* the gas-phase dissociation TiHF2 → TiHF + F: ωB97M-V//ωB97X-D3(BJ) (remark: not checked against measurements) BDE(0 K) 6.33 eV